Simulation summary

In3PAs2 (space group P-3m1, no. 164), (10-10) slab, 10.2 Å film | MACE-MPA-0 (machine-learned potential) | surface energy 0.48 J/m²
ScBi2S4Cl (space group C2/m, no. 12), (010) slab, 7.8 Å film | DFT (r2SCAN) | surface energy 0.45 J/m²
TiMnSb (space group P4/nmm, no. 129), (001) slab, 6.0 Å film | WC (remark: doubtful: it includes the strain energy of another functional's geometry) | surface energy 0.68 J/m²
Mg6Pd2Zn (space group P-3m1, no. 164), (11-20) slab, 6.9 Å film | hybrid DFT (HSE06) (remark: doubtful: it includes the strain energy of another functional's geometry) | surface energy 0.86 J/m²
Ru4Rh3Ni (space group P-6m2, no. 187), (11-20) slab, 4.0 Å film | DFT (r2SCAN) | surface energy 2.89 J/m²
MnCo3Ga4 (space group P4/mmm), (110) surface, 5.9 Å film | DFT (PBEsol) | surface energy 1.80 J/m²
BaZrO3 (space group R-3c, no. 167), (10-10) slab, 3.4 Å film | DFT (r2SCAN) | surface energy 1.02 J/m²
FeNi2 (space group Cmcm, no. 63), (001) slab, 3.5 Å film | hybrid DFT (HSE06) (remark: doubtful: it includes the strain energy of another functional's geometry) | surface energy 2.02 J/m²
BaAg2SiSe2Te2 (space group Fmm2, no. 42), (110) slab, 14.5 Å film | MACE-MPA-0 (machine-learned potential) | surface energy 0.17 J/m²
ordered Ga0.25Al0.75P0.25Sb0.75 (space group R3m, no. 160), (11-20) slab, 8.5 Å film | hybrid DFT (HSE06) (remark: doubtful: it includes the strain energy of another functional's geometry) | surface energy 0.55 J/m²
CuIrS2 (space group C2/m), (100) surface, 11.7 Å film | MACE-MPA-0+D3(BJ) (machine-learned potential) | surface energy 1.30 J/m²
CaLaPdAu (space group F-43m, no. 216), (110) slab, 10.2 Å film | SevenNet-0 (machine-learned potential) | surface energy 0.42 J/m²
KSrSb (space group P63/mmc, no. 194), (10-10) slab, 10.0 Å film | PET-OMat-S (machine-learned potential) | surface energy 0.74 J/m²
KAsF6 (space group C2/m, no. 12), (010) slab, 3.8 Å film | PET-MAD-S 1.6 (machine-learned potential) | surface energy 0.10 J/m²
ordered Rb2S0.5Se0.5 (space group R-3m, no. 166), (11-20) slab, 5.5 Å film | DFT (PBEsol) | surface energy 0.21 J/m²
ordered Mg0.75Zn0.25Ga (space group Immm, no. 71), (100) slab, 4.5 Å film | r2SCAN+SOC (remark: doubtful: it includes the strain energy of another functional's geometry) | surface energy 0.65 J/m²
La2Ti2O7 (space group C2/m, no. 12), (110) slab, 17.3 Å film | r2SCAN+rVV10 | surface energy 0.98 J/m²
Co2PtNi3 (space group R-3m, no. 166), (0001) slab, 12.4 Å film | DFT (PBEsol) | surface energy 1.90 J/m²
Nb8Ge (space group Fmmm), (110) surface, 8.3 Å film | hybrid DFT (HSE06) (remark: doubtful: it includes the strain energy of another functional's geometry) | surface energy 2.31 J/m²
MgNiIn (space group Pnma, no. 62), (010) slab, 10.7 Å film | rev-vdW-DF2 (remark: doubtful: it includes the strain energy of another functional's geometry) | surface energy 1.05 J/m²
SrPtAl2Si (space group I4mm, no. 107), (100) slab, 6.3 Å film | SCAN+rVV10 (remark: doubtful: it includes the strain energy of another functional's geometry) | surface energy 1.39 J/m²
Co2Cu5 (space group C2/m, no. 12), (100) slab, 8.2 Å film | DFT (r2SCAN) | surface energy 1.96 J/m²
ordered In0.8Al0.2P0.2As0.8 (space group I-4m2, no. 119), (100) slab, 8.4 Å film | hybrid DFT (HSE06) | surface energy 0.60 J/m²
Li2SiO3 (space group Cmc21), (110) surface, 14.0 Å film | rigid-ion Morse (force field) | surface energy 1.01 J/m²